DFT results

rhombohedral BiNaO₆Zr₂ [R3] (ε_biax = -2% in the (101̄0) plane) was studied in MACE-MPA-0+D3(BJ) (machine-learned potential), where its energy relative to the unstrained cell equals 6.945 meV/atom and its mean in-plane stress, positive in tension equals -4.044 GPa.

Within MACE-MPA-0 (machine-learned potential), monoclinic GeNi₂Si [P2₁] (under biaxial strain of +2.4% in the (001) plane, other dimensions fixed) is found to have an energy relative to the unstrained cell of 13.32 meV/atom and a mean in-plane stress, positive in tension of 6.766 GPa.

Within PET-MAD-S 1.6 (machine-learned potential), HfZr3O8 [Pmm2] (+2% uniaxial strain along [010], other dimensions held) is found to have an energy relative to the unstrained cell of 5.079 meV/atom and a uniaxial stress, positive in tension of 7.141 GPa.

orthorhombic barium titanate (under biaxial strain of -3% in the (001) plane, other dimensions fixed) was studied in PET-OMAD-S (machine-learned potential), where its energy relative to the unstrained cell equals 28.49 meV/atom and its mean in-plane stress, positive in tension equals -12.95 GPa.

A 2D sheet of germanium selenide (GeSe) (strained +1.5% along both in-plane axes) was studied in PET-OMat-S (machine-learned potential), where its energy relative to the unstrained cell equals 2.772 meV/atom and its mean in-plane stress, positive in tension equals 0.663 N/m.

Within DFT-PBEsol, SnSiSe4 [C2] (+0.5% biaxial strain in the (001) plane) is found to have an energy relative to the unstrained cell of 0.191 meV/atom and a mean in-plane stress, positive in tension of 0.225 GPa.

Within MACE-MPA-0 (machine-learned potential), CSnTi₂ MAX phase (strained +1.5% in shear between [112̄0] and [11̄00]) is found to have an energy relative to the unstrained cell of 0.899 meV/atom and a shear stress of 1.278 GPa.

Within MACE-MPA-0 (machine-learned potential), hexagonal AlGaIn₂O₆ [P6̄m2] (uniaxial [112̄0] strain of +1.5%) is found to have an energy relative to the unstrained cell of 1.345 meV/atom and a uniaxial stress, positive in tension of 2.454 GPa.

tetragonal FeGeNi₂ [P4/mmm] (ε_biax = -1% in the (001) plane) was studied in DFT-r2SCAN (remark: not the ground state; doubtful), where its energy relative to the unstrained cell equals 1.714 meV/atom and its mean in-plane stress, positive in tension equals -2.722 GPa.

monoclinic Al₂GaN₄Sc [Cm] (uniaxial [010] strain of -4.5%) was studied in PET-MAD-S 1.6 (machine-learned potential), where its energy relative to the unstrained cell equals 21.32 meV/atom and its uniaxial stress, positive in tension equals -13.46 GPa.

Within SevenNet-l3i5 (machine-learned potential), hexagonal Al₃C₅Zr₃ [P6₃/mmc] (+3% axial strain along [0001] at fixed cross-section) is found to have an energy relative to the unstrained cell of 10.13 meV/atom and a uniaxial stress, positive in tension of 8.542 GPa.

hexagonal N₅Ta₄W [P6̄m2] (uniaxial [0001] strain of -1%) was studied in PET-OMat-S (machine-learned potential), where its energy relative to the unstrained cell equals 2.267 meV/atom and its uniaxial stress, positive in tension equals -6.769 GPa.

monoclinic InMg₂O₆V [Cc] (ε_biax = +2% in the (001) plane) was studied in PET-OMAD-S (machine-learned potential), where its energy relative to the unstrained cell equals 4.502 meV/atom and its mean in-plane stress, positive in tension equals 2.905 GPa.

rhombohedral Li₂NbO₆Ta [R3̄] (+2% axial strain along [112̄0] at fixed cross-section) was studied in DFT-PBEsol, where its energy relative to the unstrained cell equals 3.159 meV/atom and its uniaxial stress, positive in tension equals 5.257 GPa.

Within DFT (LDA), trigonal S₄SnTi [P3̄m1] (ε_biax = +1.6% in the (0001) plane) is found to have an energy relative to the unstrained cell of 5.192 meV/atom and a mean in-plane stress, positive in tension of 2.577 GPa.

rhombohedral Bi₂GeSnTe₅ [R3m] (ε_biax = -1.5% in the (0001) plane) was studied in rev-vdW-DF2, where its energy relative to the unstrained cell equals 3.278 meV/atom and its mean in-plane stress, positive in tension equals -1.043 GPa.